First-principles data

Q: What does r²SCAN+rVV10 give for the reaction O-[C3H9Si]* + InMe3 → O-InMe2* + [C3H9Si]Me (InMe3 = trimethylindium) at a full inhibitor layer of (dimethylamino)trimethylsilane (bound by SiMe3(NMe2) + H* → SiC3H9* + C2H7N; 2.5 per nm²), less one molecule per cell, on a-HfO2 slab with 6.7 surface OH per nm² (1.19 nm² cell) (remark: one patch of a glass that a learned potential made)?
A: The reacting Si-C distance at the transition state is 2.26 Å, the reacting In-O distance at the transition state is 2.20 Å, the reacting Si-O distance at the transition state is 1.88 Å and the reacting In-C distance at the transition state is 2.36 Å.